DFT results

Task: estimate the r2SCAN meta-GGA result for rhombohedral KInO2 (R-3m).
Answer: net magnetization 0.00 μB/atom

Task: estimate the r2SCAN meta-GGA result for rhombohedral CuMg2O2Cl (R-3m).
Answer: net magnetization 0.00 μB/atom

Task: estimate the r2SCAN meta-GGA result for rhombohedral Ni4Ga3Ge (R3).
Answer: net magnetization 0.00 μB/atom

Q: What does r2SCAN meta-GGA give for monoclinic In2O2(CO3) (Cm)?
A: The net magnetization is 0.00 μB/atom.

Task: estimate the r2SCAN meta-GGA result for tetragonal Pd8Sn2As (P4/mmm).
Answer: net magnetization 0.00 μB/atom

Task: estimate the rev-vdW-DF2 result for monoclinic hafnium tritelluride (P21/m).
Answer: net magnetization 0.00 μB/atom

Q: What does rev-vdW-DF2 give for orthorhombic SnGeS2 (Cmc21)?
A: The net magnetization is 0.00 μB/atom.

Task: estimate the optB86b-vdW result for monoclinic zinc phosphorus trisulfide (C2/m).
Answer: net magnetization 0.00 μB/atom

Task: estimate the r²SCAN+rVV10 result for rhombohedral Ba3NiRh (R3m).
Answer: net magnetization 0.19 μB/atom

Q: What does r2SCAN meta-GGA give for rhombohedral Gd3Pt4 (R-3) (remark: the magnetic order is undecided)?
A: The net magnetization is 3.06 μB/atom.

Q: What does r²SCAN+rVV10 give for AuBi (R-3m)?
A: The net magnetization is 0.00 μB/atom.

Task: estimate the r2SCAN meta-GGA result for phenacite-type lithium tungsten oxide.
Answer: net magnetization 0.00 μB/atom

Q: What does r2SCAN meta-GGA give for Mo2CuAl5 (P42/nnm)?
A: The net magnetization is 0.00 μB/atom.

Task: estimate the r2SCAN meta-GGA result for silicon.
Answer: net magnetization 0.00 μB/atom

Task: estimate the r2SCAN meta-GGA result for orthorhombic NaSi(CN2)N (Pca21).
Answer: net magnetization 0.00 μB/atom

Task: estimate the r²SCAN+rVV10 result for trigonal NiInSbO6 (P312).
Answer: net magnetization 0.00 μB/atom